[HSE06] Hf2TiMoSi2 (P21/m), (100) surface, 13.8 Å film: electronic density of states near the Fermi level (within about 0.2 eV) = 0.377 states/eV per atom
[PBEsol] PdMo₂Hf₃ (Cmmm): electronic density of states near the Fermi level (within about 0.2 eV) = 0.988 states/eV per atom, arithmetic mean of the Voigt and Reuss shear moduli = 61.97 GPa, VRH-averaged elastic modulus E = 166.0 GPa, Poisson's ratio (Hill) = 0.339, speed of sound (longitudinal, polycrystalline) = 4.403 km s⁻¹, transverse elastic wave velocity in the polycrystal = 2.173 km s⁻¹
[PBEsol] In₄ZnPd (P4/mmm), (101) face, 14.8 Å film: electronic density of states near the Fermi level (within about 0.2 eV) = 0.421 states/eV per atom
[HSE06] Al₄Pt₂Ru (R3̄m), (101̄1) face, 10.8 Å film: electronic density of states near the Fermi level (within about 0.2 eV) = 0.314 states/eV per atom
[HSE06] IrNiSi (P4/nmm): electronic density of states near the Fermi level (within about 0.2 eV) = 0.564 states/eV per atom
[r2SCAN] Sc2Zr3C4 (C2/m), (110) surface, 12.5 Å film: electronic density of states near the Fermi level (within about 0.2 eV) = 0.390 states/eV per atom
[HSE06] In₄CuPd₂ (R3̄m): electronic density of states near the Fermi level (within about 0.2 eV) = 0.358 states/eV per atom
[r2SCAN] C40 TaSi2 (P6422): electronic density of states near the Fermi level (within about 0.2 eV) = 0.307 states/eV per atom